formula	system	theory	remark	Ag 3d5/2 binding energy (referenced to the Fermi level, calibrated to one measured line) [eV]	binding energy offset of the silver 3d5/2 photoemission peak from the substrate's own peak [eV]
clean Ag(111) surface	surface Ag atom (bonded to H and 9 Ag, and to N of the adsorbate; 0.1 Å above the adsorbate-free surface's top heavy atom) beside the adsorbed product of the step N2H4 → NHNH2* + H* (N2H4 dissociates at a bond to H), coverage 0.87 per nm²	RPBE ΔSCF on r²SCAN+rVV10 geometries	the product may have lower forms	368.06	-0.26